First-principles data

With optPBE-vdW, we obtain for Pd6Sc3Lu2Y (space group Immm) a calculated band gap of 0.00 eV.

Calculations on TaSb (space group P213) with PET-OMat-S (machine-learned potential) yield a bulk modulus of 138 GPa.

With r2SCAN+D3(BJ), we obtain for the point defect Zn_Pd (next to 11 Ag and 1 Pd) in Ag13Pd3 (space group Amm2) (1 in 6) a substitution energy of 0.27 eV.

With DFT-r2SCAN, we obtain for an ordered Hf0.75Ti0.25As(11-20) slab (space group P3m1) (7.4 Å film) a work function of 4.20 eV.

With SCAN+rVV10, we obtain for Ag5InF8 (space group I-4) a calculated widest gap near the Fermi level of 0.393 eV and a calculated gap between filled and empty levels of 0.393 eV.

Calculations on Sb substituting for Se in Ba4SeTe3 (space group Cmmm) (1 in 4) with optB86b-vdW (remark: doubtful: it includes the strain energy of another functional's geometry) yield a substitution energy of 2.94 eV.

With DFT-HSE06, we obtain for the point defect Se_i× in WMnCu6Se8 (space group P-4m2) (32-atom cell, from the pure elements) (remark: doubtful: it includes the strain energy of another functional's geometry) a formation energy of 1.13 eV.

Calculations on an IrRu(11-20) slab (space group P-6m2) (4.1 Å film) with DFT-PBEsol yield a density of states within about 0.2 eV of the Fermi level of 1.760 states/eV per atom.

With vdW-DF2, we obtain for a (100) surface slab of HfGe2BiO8 (about 10 Å thick, with Se for the outermost O) (remark: doubtful) a density of states within about 0.2 eV of the Fermi level of 0.143 states/eV per atom.

With r2SCAN+D3(BJ)-ATM, we obtain for a BaH2TeO2F4(100) slab (space group Pmn21) (8.2 Å film) a surface energy of 0.30 J/m².

Calculations on the point defect Zn_Al (site 3 of 3) in ordered In0.2Ga0.2Al0.6Sb (space group P1) (1 in 9) with MACE-MPA-0 (machine-learned potential) yield a substitution energy of 0.17 eV.

Calculations on GaLiK2P2 (space group Ibam) with DFT-PBEsol yield a shear modulus (Hill average) of 19.78 GPa, a Young's modulus (Hill average) of 48.48 GPa, a highest zone-centre vibration of the computed cell of 374.3 cm⁻¹, a Poisson's ratio (Hill average) of 0.225, a longitudinal speed of sound in a polycrystal of 4.590 km/s and a transverse speed of sound in a polycrystal of 2.733 km/s.

Calculations on the point defect Ir_Ge in hexagonal Mn3Ge (space group P63/mmc) (1 in 6) with HSE12s yield a density of states within about 0.4 eV of the Fermi level of 0.394 states/eV per atom, a spin polarisation near the Fermi level of -42.60 %, a net spin moment of the cell of 74.9 μB and a largest spin moment on one atom of 4.235 μB.

Calculations on a neutral Sn-on-Au antisite (site 3 of 4) in Au9Ag2Sn (space group P4/mmm) (24-atom cell) with DFT-PBEsol yield a density of states within about 0.4 eV of the Fermi level of 0.302 states/eV per atom.

Calculations on NbPo2H (space group R3m) with rVV10 yield a volume of 22.7 Å³ per atom.

Calculations on the point defect Rh_Pd in Pd2LaF8 (space group C2/m) (1 in 6) with r2SCAN+rVV10 (remark: doubtful: the cells may be in different spin or electronic states, so their differences needn't come from the stated change) yield a density of states within about 0.4 eV of the Fermi level of 0.097 states/eV per atom.

With DFT-r2SCAN, we obtain for Zn2CdS3 (space group P31m) a volume of 21.4 Å³ per atom.

Calculations on YbMnSb2 (space group P4/nmm) with LDA+U (remark: 4f levels left out; 4f moments left out) yield a calculated gap between filled and empty levels of 0.000 eV.

Calculations on the point defect V_N× (next to 3 Al) in Al2GaYN4 (space group Pm) (32-atom cell) with DD-r2SCANH (remark: doubtful) yield a calculated widest gap near the Fermi level of 1.719 eV.

With DFT-HSE06, we obtain for the (100) surface of In2AlAsSb2 (space group I-4m2) (4.4 Å film) a surface energy of 0.42 J/m².

Calculations on Sr substituting for Ca in CaIr2Sn2 (space group Cmme) (1 in 6) with vdW-DF3-opt2 (remark: doubtful: it includes the strain energy of another functional's geometry) yield a substitution energy of -0.13 eV.

Calculations on a SnCoHf2(010) slab (space group P21/m) (3.6 Å film) with DFT-r2SCAN yield a density of states within about 0.2 eV of the Fermi level of 0.838 states/eV per atom.

With DFT-r2SCAN, we obtain for the point defect Sc_Zn× (site 1 of 3) in Zn3IrSc4 (space group P4/mmm) (32-atom cell, from the pure elements) a formation energy of 1.96 eV.

With DFT-r2SCAN, we obtain for the point defect Zn_Co in full-Heusler Co2FeGe (1 in 16) a lattice constant a of 5.728 Å, a mean distance from the doped site to its 8 nearest neighbours of 2.529 Å and a change in volume per atom of 1.323 %.